First-principles data

Zn0.67Mg0.33O (wurtzite), Ga content 12.5% of cation sites, compensating cation vacancies 6.25% of cation sites, stress-free, one quasi-random Zn23Mg16Ga6O48 cell by r2SCAN+rVV10 (remark: the same calculation in HSE06 missed its lab check) => calculated bandgap energy (counting any defect levels) 1.9 eV
hafnium tetrafluoride (HfF4) (C2/c) by r2SCAN+rVV10//rev-vdW-DF2 (remark: has imaginary modes; on a k-mesh that can miss the band edges) => calculated bandgap energy 6.1 eV
wurtzite Al0.67Sc0.33N doped with 8.33% B on the cation sites, (0001) film at -3% biaxial strain, one quasi-random Al28Sc16B4N48 cell, lowest unconstrained path found for polarization reversal in 48 formula units by HSE06 on r2SCAN+rVV10 geometries => calculated bandgap energy (at the transition state) 3.9 eV
cubic zinc-blende AlN with 33.3% of the cations substituted by Sc, stress-free, one quasi-random Al32Sc16N48 cell by GGA-PBEsol (remark: the same calculation in HSE06 missed its lab check) => calculated bandgap energy (counting any defect levels) 2.8 eV
tetragonal polymorph of Hf0.5Zr0.5O2 (P42/nmc) with silicon replacing 6.25% of the host cations, clamped to the polar phase's (001) plane at -1% biaxial strain, in its own lowest orientation, one quasi-random Hf15Zr15Si2O64 cell by HSE06 on r2SCAN+rVV10 geometries (remark: not checked against measurements; the tetragonal cell is distorted, and is tetragonal only on average) => calculated bandgap energy (counting any defect levels) 5.9 eV
tantalum- and nitrogen-doped tetragonal ZrO2 (space group P42/nmc) with Ta on 12.5% of the cation sites and N on 6.25% of the anion sites, stress-free, one quasi-random Zr28Ta4O60N4 cell by HSE06 on r2SCAN+rVV10 geometries (remark: not checked against measurements) => calculated bandgap energy (counting any defect levels) 4.9 eV
orthorhombic lanthanum gallate (Pnma) by DD-PBE0 on r2SCAN+rVV10 geometries => calculated bandgap energy 5.7 eV [experiment: band gap = 4.4 eV (orthorhombic perovskite)]
polar orthorhombic ZrO2 whose cation sites are 3.12% Al and 3.12% Gd, with 1.56% of the O sites vacant to compensate, stress-free, one quasi-random Zr30AlGdO63 cell, uniform polarization reversal with oxygen crossing the cation planes, through Pbcm by HSE06 on r2SCAN+rVV10 geometries (remark: 4f levels left out) => calculated bandgap energy (at the transition state) 5.0 eV
anatase-type TiO2 with Ti-site co-doping by 4 Ga and 4 Sb per 8 formula units, lowest arrangement found, stress-free, space group P2/c by HSE06 on r2SCAN+rVV10 geometries (remark: not checked against measurements) => calculated bandgap energy 3.7 eV
wurtzite AlN with Gd on 33.3% of the cation sites, (0001) film at -1% biaxial strain, one quasi-random Al32Gd16N48 cell, uniform polarization reversal through the layered hexagonal structure by HSE06 on r2SCAN+rVV10 geometries (remark: 4f levels left out) => calculated bandgap energy (at the transition state) 2.9 eV
monoclinic P21/c Hf0.5Zr0.5O2 doped with 6.25% Si on the cation sites, stress-free, one quasi-random Hf15Zr15Si2O64 cell by r2SCAN+rVV10 (remark: not checked against measurements) => calculated bandgap energy (counting any defect levels) 4.5 eV
wurtzite GaN, (0001) film at 0% biaxial strain by r²SCAN (remark: the same calculation in HSE06 missed its lab check) => calculated bandgap energy 2.4 eV
vacancy-compensated Be-doped wurtzite GaN (Be on 18.8% of cation sites, vacancies on 6.25% of N sites), stress-free, one quasi-random Ga39Be9N45 cell, uniform polarization reversal through the layered hexagonal structure by HSE06 on r2SCAN+rVV10 geometries => calculated bandgap energy (at the transition state) 2.1 eV
monoclinic P21/c Hf0.5Zr0.5O2 doped with 9.38% Ti on the cation sites, stress-free, one quasi-random Zr15Hf14Ti3O64 cell by r2SCAN+rVV10 (remark: not checked against measurements) => calculated bandgap energy (counting any defect levels) 3.4 eV
Y/Nb co-doped tetragonal HfO2 (P42/nmc) with 3.12% Y and 3.12% Nb on the cation sites, stress-free, one quasi-random Hf30YNbO64 cell by HSE (remark: not checked against measurements) => calculated bandgap energy (counting any defect levels) 5.1 eV
perovskite cell of 4 SrTiO3 units with 1 of its strontium atoms replaced by barium, (001) film at +3% biaxial strain, space group Pmm2 by DD-PBE0 on r2SCAN+rVV10 geometries (remark: not checked against measurements; for one orientation of the dopants; its symmetry isn't settled) => calculated bandgap energy 3.9 eV